Simulation summary

Gd2Cu5Ga12 (space group I4/mmm)
functional: r2SCAN+rVV10
V/N: 16.7 A^3/atom

Co2Cr3O12 (space group P622), no spin
functional: r2SCAN+U
V/N: 13.8 A^3/atom

BaAl2Se4 (space group Cccm)
functional: HSEsol
V/N: 28.1 A^3/atom

BaAcScHfO6 (space group I-4)
functional: DFT (r2SCAN)
V/N: 14.2 A^3/atom

NbS4 (space group P2/m)
functional: r2SCAN+rVV10
V/N: 22.5 A^3/atom

Na(HF)2F·H2O (space group P-1)
functional: r2SCAN+rVV10
V/N: 9.1 A^3/atom

Ca2TiGeO6 (space group I4/m)
functional: hybrid DFT (HSE06)
V/N: 10.7 A^3/atom

Na2CuCoF6 (space group P21/c)
functional: DFT (r2SCAN)
V/N: 11.3 A^3/atom